First-principles data

When a neutral missing Se atom (site 1 of 4) in Al2Mg3Se6 (R3, no. 146) (supercell size: 33 atoms) is calculated with PBEsol, the computed largest E_g near the Fermi energy is 1.982 eV and the computed occupied-unoccupied gap is 1.982 eV.

We ran HSE06 on the (10-10) face of MoPt5 (P-62m, no. 189) (film 4.1 angstroms in thickness) and found that its computed band gap is 0.0 eV.

We ran r2SCAN on a sheet of PtTe6V2 and found that its lattice parameter along the a axis is 3.701 Å, its b-axis length is 19.86 Å and its vertical height h between the lowest and highest atoms is 3.684 Å.

When a W-for-Ru substitution in marcasite-type N2Ru (1 out of 8) is calculated with HSE06, the energy of substitution is -0.4 eV.

When the (110) surface of Ca2YZn3 (P4/mmm) (5.0 Å film) is calculated with PET-OMAD-S (machine-learned potential), the surface energy γ is 0.7 J/m².

When Ca2Pd3Sn2 (R3m, no. 160) is calculated with PBEsol, the C33 is 102.5 GPa, the C44 is 34.17 GPa and the ν_VRH is 0.332.

When an As-for-Sc substitution in B1 SSc (1 out of 16) is calculated with LDA, the electronic density of states near the Fermi level (within about 0.4 eV) is 0.650 states/eV per atom.

When a neutral Sc antisite on the Zr site in Au6ScZr2 (C2/m, no. 12) (supercell size: 27 atoms) is calculated with HSE06, the electronic density of states near the Fermi level (within about 0.4 eV) is 0.319 states/eV per atom.

We ran PET-OMat-S (machine-learned potential) on CoNiSn4 (R-3m, no. 166) and found that its bulk modulus B_0 is 84 GPa.

When a neutral Ga-on-As antisite in GaAl2AsSb2 (Cm) (36-atom cell) is calculated with HSE06, the computed largest E_g near the Fermi energy is 0.765 eV and the computed occupied-unoccupied gap is 0.000 eV.

When Ba3Ga3Mn3Pd2Pt (Cm, no. 8) is calculated with HSE12s, the magnetic moment is 1.1 Bohr magnetons per atom.

When Mg2N4SiTi (Pmn2_1, no. 31) is calculated with HSE06, the computed band gap is 4.1 eV.

We ran vdW-DF-cx on CuFeSe2 (P-42m, no. 111) and found that its maximum spin magnetic moment on a single atom is 3.189 Bohr magnetons.

When a neutral Zr vacancy (13-fold site) in Zr3Te2 (I4/mmm) (25-atom cell, Zr-rich) is calculated with r²SCAN+D3(BJ), the formation energy is 2.8 eV.

We ran HSE06 on the (11-20) face of C2Ga2NbZr3 (P3m1, no. 156) (film 8.1 angstroms in thickness) and found that its WF is 2.9 eV.

We ran HSE06 on GeNbTi (P-62m, no. 189) and found that its electronic density of states near the Fermi level (within about 0.2 eV) is 0.413 states/eV per atom.

We ran HSE06 on the (10-10) face of CuMg3Si2Y3 (P-62m, no. 189) (film 6.2 angstroms in thickness) and found that its electronic density of states near the Fermi level (within about 0.2 eV) is 0.456 states/eV per atom.

We ran MS-B86bl on a neutral Zr antisite on the Sb site (4-fold site) in Pt4Sb4Zr3 (I-42m, no. 121) (33-atom supercell, elemental reference states) (remark: doubtful: it includes the strain energy of another functional's geometry) and found that its formation energy is 1.9 eV.

When a neutral Ge antisite on the Si site (3-fold site) in C5GeSi6 (C222, no. 21) (supercell size: 72 atoms) is calculated with r2SCAN, the average outward movement of the atoms coordinating the defect site is 0.074 Å and the largest host-atom relaxation distance is 0.080 Å.

We ran BEEF-vdW on the (100) face of Ni5Sn (Cmmm, no. 65) (film 7.3 angstroms in thickness) and found that its WF is 4.9 eV.

We ran r²SCAN+SOC on the (001) face of MoSi4Ti (C2/m, no. 12) (film 7.1 angstroms in thickness) and found that its electronic density of states near the Fermi level (within about 0.2 eV) is 0.537 states/eV per atom.

We ran r²SCAN+SOC on a neutral Ga interstitial in GaNZr2 (P6_3/mmc, no. 194) (32-atom supercell, elemental reference states) (remark: doubtful) and found that its formation energy is -0.1 eV.

We ran r²SCAN+SOC on La2PdRu (Fm-3m, no. 225) and found that its electronic density of states near the Fermi level (within about 0.2 eV) is 0.568 states/eV per atom and its average band velocity magnitude at E_F is 3.819 10⁵ m/s.

We ran HSE06 on Ge2N8SiZr3 (Imm2, no. 44) and found that its computed largest E_g near the Fermi energy is 2.137 eV and its computed occupied-unoccupied gap is 2.137 eV.

When In substituting for Au in Ca2PtAu (P4/mmm) (1 in 8) is calculated with BEEF-vdW (remark: doubtful: it includes the strain energy of another functional's geometry), the energy of substitution is 1.0 eV.

We ran PBEsol on the (11-20) face of Cu3Ni (P-6m2, no. 187) (film 3.7 angstroms in thickness) and found that its magnetic moment is 0.1 Bohr magnetons per atom.

When the (100) face of ordered ZnS0.8Te0.2 (I-4, no. 82) (film 17.4 angstroms in thickness) is calculated with PBEsol, the surface energy γ is 0.9 J/m².

We ran r2SCAN on the (110) surface of WMn2Al (Fm-3m) (8.3 Å film) (remark: doubtful) and found that its WF is 4.9 eV.

We ran rVV10 on Mn2Ga2Se5 (P-3m1) (remark: not the ground state) and found that its magnetic moment is 1.0 Bohr magnetons per atom.

We ran r²SCAN+SOC on Br substituting for Se in La3Se4 (I-43d) (1 in 16) (remark: doubtful: it includes the strain energy of another functional's geometry) and found that its energy of substitution is 0.9 eV.

We ran PET-MAD-S 1.6+D3(BJ) (machine-learned potential) on CdCu4S4Se4Si2Zn (P1, no. 1) and found that its atomic volume is 20 Å^3/atom.

We ran BLYP on Ti3Ir2NiIn2Al (Amm2) (remark: doubtful: it includes the strain energy of another functional's geometry) and found that its E_f is -0.5 eV per atom.